Computed values

## cubic TaCoCu4 (#216)
rMS-RPBEl results
near-Fermi-level density of states (DOS, window half-width ≈ 0.2 eV): 0.404 states/eV per atom

## tetragonal Rh8Co (#139), at 8 GPa
r²SCAN results
near-Fermi-level density of states (DOS, window half-width ≈ 0.2 eV): 1.342 states/eV per atom
near-EF spin polarization: 17.76 %
largest local magnetic moment (spin contribution): 1.936 μ_B

## Y2Mn2Ga2B (C2/m), -1% biaxial strain in the (100) plane
SOGGA results
near-Fermi-level density of states (DOS, window half-width ≈ 0.2 eV): 0.612 states/eV per atom

## rhombohedral BiOF (bismuth oxide fluoride) (#166), lattice parameters set to HoOF values
HSE results
C33: 292.4 GPa
C44: 39.63 GPa
Poisson's ratio (Voigt–Reuss–Hill average): 0.406
longitudinal wave speed cL in a polycrystal: 5.216 km s⁻¹
transverse wave speed cT in a polycrystalline solid: 2.073 km s⁻¹
Debye temperature from elastic constants: 296.2 K